ErCoAuB2 (erbium cobalt gold boride) (I-4m2), on the lattice of ErCoCuB2
functional: GGA-PBE
D(E) averaged from about 0.2 eV below to about 0.2 eV above E_F: 3.068 states/eV per atom
spin polarisation near the Fermi level: -82.63 %
largest atomic spin magnetic moment: 2.593 μB

Heusler Co2MnSi (Fm-3m)
functional: r²SCAN
D(E) averaged from about 0.2 eV below to about 0.2 eV above E_F: 0.275 states/eV per atom
mean Fermi speed: 5.769 10⁵ m/s
spin polarisation near the Fermi level: 99.74 %
largest atomic spin magnetic moment: 3.052 μB
experiment: ordered moment = 3.57 μB (Heusler, for Mn)